Calculated properties

Liᵢ in cubic diamond (carbon) was studied in hybrid DFT (HSE06) (remark: the carriers may be the host's own; a lower state may be missing; this method missed its lab check on levels), where its PL band width W(300 K) for hole capture by the 0 state equals 0.82 eV. Ge_Ti in anatase (titania) was studied in DD-RSH-CAM, where its emission linewidth at 300 K for electron capture by the +1 charge state equals 0.81 eV. N on O's site in HfZrO4 [P-1] (an ordered alloy, on the 2i site with 1 Hf + 2 Zr + 1 O neighbours at a mean 2.20 Å) was studied in hybrid DFT (HSE06) (remark: a charge may not be stable; not checked against measurements), where its emission linewidth at 300 K for electron capture by the 0 charge state equals 0.67 eV. Fe_Si in sinoite (disilicon dinitride oxide) was studied in DD-RSH-CAM (remark: this method missed its lab check on levels), where its PL band width W(300 K) for hole capture by the -2 state equals 0.76 eV. Ta_Al in YAl₃N₄ [Cm] (ordered alloy, Wyckoff position 2a, coordinated by 4 N at an average distance of 1.95 Å) was studied in DD-RSH-CAM, where its PL band width W(300 K) for hole capture by the +1 state equals 0.64 eV. Ti on B's site in h-BN [P63/mmc] was studied in hybrid DFT (HSE06) (remark: this method missed its lab check on levels), where its PL band width W(300 K) for hole capture by the 0 state equals 0.62 eV. Within DD-RSH-CAM, Mgᵢ in silicon carbodiimide nitride (Si₂CN₄) [Aea2] (remark: a lower state may be missing; the carriers may be the host's own; this method missed its lab check on levels) is found to have a PL band width W(300 K) for hole capture by the +1 state of 1.23 eV. Cᵢ in macedonite (lead titanium oxide) was studied in DD-RSH-CAM (remark: a lower state may be missing; this method missed its lab check on levels), where its PL band width W(300 K) for hole capture by the +3 state equals 0.79 eV. Within hybrid DFT (HSE06), Fe_Mg in magnesia (MgO) (remark: this method missed its lab check on levels) is found to have an emission linewidth at 300 K for electron capture by the +1 charge state of 0.77 eV. Within DD-RSH-CAM, Tiᵢ in ferroelectric lithium tantalate [R3c] (remark: a lower state may be missing; the guest may have taken a host atom's site; this method missed its lab check on levels) is found to have a PL band width W(300 K) for hole capture by the +3 state of 0.79 eV. Fe_Ga in corundum-type gallia was studied in hybrid DFT (HSE06) (remark: a charge may not be stable; this method missed its lab check on levels), where its emission linewidth at 300 K for electron capture by the +1 charge state equals 0.75 eV. Within hybrid DFT (HSE06), Ru_Ga in gallium(III) phosphide (GaP) is found to have a PL band width W(300 K) for hole capture by the -1 state of 0.30 eV.